{"compound": "TlHgGaF6", "space_group": "P312, No. 149", "method": "r2SCAN", "field gradient Vzz (Tl) [×10²¹ V/m²]": -3.02, "field gradient's asymmetry (Tl)": 0.00, "field gradient Vzz (Ga) [×10²¹ V/m²]": 0.59, "field gradient's asymmetry (Ga)": 0.00, "quadrupole coupling size (Ga) [MHz]": 2.43, "highest NQR line (Ga) [MHz]": 1.22}